DFT results

[PBE0-D3(BJ)/SMD//B3LYP-D4] OH⁻-induced splitting of the Si–N bond of the water-solvated silicon nitride cluster SiF3-NH2, plus 3 explicit H2O, etchant conc. 1 M, proceeding associatively (remark: this method missed its lab check; the change with temperature is unreliable; ωB97M-V's Si-N barriers are far below those from measured etch rates): per-bond log10 TST rate (rate in s⁻¹) for 1 M etchant at T = 80 °C = 5.3
[rev-vdW-DF2] O-doped W(100) (one substitutional O in the topmost layer), oxygen relaxes away from the ideal site (remark: metastable, as the impurity lies lower away from the site): O height above the topmost atoms of the clean surface = 0.00 angstrom, Δr(O) relative to the lattice site = 1.68 angstrom, shortest d(O–W) = 2.01 angstrom, atoms-in-molecules (AIM) charge of oxygen = -1.08 e, maximum relaxation distance of any host atom = 0.41 angstrom
[transition-state theory on rev-vdW-DF2//r2SCAN+rVV10] a-SiO2 with a surface OH coverage of 4.1 per nm², H2O adsorbed on a full inhibitor layer of butylphosphonic acid (bound by BuPO3H2 + OH* → PC4H10O3* + H2O; 3.4 per nm²), 1.45 nm² supercell (remark: r2SCAN+rVV10 missed its lab check on layers' densities and losses; one patch of a glass that a learned potential made; the slab has a lower form): activation energy for molecular desorption from the Arrhenius equation at 250 °C = 0.77 eV, log10(k_des/s⁻¹) for molecular desorption at 150 °C = 6.9, log10(k_des/s⁻¹) for molecular desorption at 250 °C = 8.7, log10(k_des/s⁻¹) for molecular desorption at 350 °C = 9.9, log10(k_des/s⁻¹) for molecular desorption at 450 °C = 10.7
[r2SCAN-D4//ωB97X-D3(BJ)] gaseous SnH3(SiH3), name: trihydrido(silyl)tin (remark: not checked against measurements; the ion is at best metastable): EA_adiab = 0.16 eV, anion vertical detachment energy = 1.29 eV
[PBEsol ΔSCF on r2SCAN+rVV10 geometries] adsorbate-free Ir (111) facet, Cl atom (bonded to Al, and to Ir of the surface; one of 2 alike) of intact adsorbed AlCl3, coverage 0.98 × 10¹⁴ cm⁻² (remark: its lab check passed, but had no case like this): binding energy Eb of the chlorine 2p3/2 level with respect to the Fermi energy after calibration to one experimental line = 198.50 eV
[LAK with a full core hole on r2SCAN geometries] amorphous multicomponent oxide with In, Ga and Zn cations in a mole ratio of 1:3:2, O atom (neighbours Ga at 1.93 Å (which has 4 O), Ga at 1.96 Å (3 O), Ga at 2.01 Å (4 O), In at 2.41 Å (5 O); 2.36 Å from the defect) at an O vacancy (charge 0; the missing O was bonded to 3 Ga; nearest metals Ga at 1.4 Å, Ga at 1.7 Å, Ga at 2.1 Å, Ga at 3.5 Å and Ga at 3.5 Å), broadened by 1 eV, energy scale aligned to the experimental peak of ZnO (remark: such values missed their lab check; a learned potential made the glass): oxygen K-edge photoabsorption onset (defined by σ reaching 0.25 Mb) = 532.54 eV, center of mass of the O K-edge XAS spectrum between 528 and 548 eV = 538.43 eV, energy position of peak 1 of 3 in the O K-edge X-ray absorption near-edge structure = 533.7 eV, absorption peak position E_peak at the O K edge (peak 2 of 3) = 536.3 eV, position of the 3rd of 3 oxygen K-edge X-ray absorption peaks = 538.3 eV
[RPBE on rescaled r2SCAN geometries] Nb in Im-3m, isolated [111] nanowire with a diameter of 0.57 nm, made, 4 atoms in one repeat length: g(EF), electronic density of states per atom at the Fermi level = 1.19 states/(eV atom)
[transition-state theory on rev-vdW-DF2//r2SCAN+rVV10] amorphous Si3N4 film surface with NH2 and NH site densities of 4.3 and 4.3 nm⁻², respectively, reaction RuO4 → RuO4* (in which the surface's Si-N bond parts) at a full inhibitor layer of 1,2,4-triazole (bound by triazole + NH2* → C2H2N3* + NH3; 3.4 per nm²), lateral cell area 1.16 nm², under 10 Pa of gas (remark: not checked against measurements; a structure isn't fully relaxed; from a constrained structure, not a true saddle; its edge-sharing tetrahedra may be unusually reactive; one patch of a glass that a learned potential made; the final products' energy is unknown; the slab has a lower form; with estimated vibrations): log10(r_net / s⁻¹) per site at 150 °C, competing reactions neglected = -34.5, log10(r_net / s⁻¹) per site at 250 °C, competing reactions neglected = -27.8, log10(r_net / s⁻¹) per site at 350 °C, competing reactions neglected = -23.2
[DFT (r2SCAN)] amorphous multicomponent oxide with In, Ga and Zn cations in a mole ratio of 1:1:2, O atom (bonded to 2 In and 1 Zn; 3.26 Å from the defect) at interstitial H (charge -1; as a hydroxyl; nearest metals In at 2.5 Å, In at 2.6 Å, Zn at 2.6 Å, Zn at 2.8 Å and In at 2.9 Å) (remark: such values missed their lab check; a learned potential made the glass; metals trap two of the electrons, and in HSE06 such forms are almost never as stable as charge +1): C_Q (e²qQ/h) of ¹⁷O = 6.49 MHz, quadrupolar asymmetry = 0.11
[HSE06-D3(BJ)//r2SCAN+rVV10] a-HfO2 with 6.7 F/nm², ligand transfer F* + SiCl2(CH3)2 → Cl* + SiFCl(CH3)2, which hands Cl to a top Hf atom (originally bonded to 5 F and 1 O), 1.19 nm² surface cell (remark: not checked against measurements; one patch of a glass that a learned potential made; the surface is metastable, as it has a lower form): energy of adsorption before the reaction step (negative if bound) = -1.14 eV, reaction energy at infinite separation of both reactants and products = -0.24 eV, ΔE from separated reactants to adsorbed products, prior to desorption = -0.86 eV, desorption energy (E_des) of the gas-phase product = 0.62 eV
[harmonic transition-state theory on RPBE//rev-vdW-DF2] the reaction SiCl3CH3* → SiCl2CH3* + Cl* on Si-terminated tetragonal MoSi2(112): log10 of the site-normalized backward rate constant in s⁻¹ at unit coverages, 300 °C = -6.6, log10 of the reactive sticking coefficient at 300 °C = -14.8
[PBEsol + dilute-defect thermodynamics] Al3Nb in I4/mmm, aluminum vacancy, Al 2b site, D0_22 structure (remark: not checked against measurements): effective defect formation energy in the stoichiometric compound at low temperature = 1.89 eV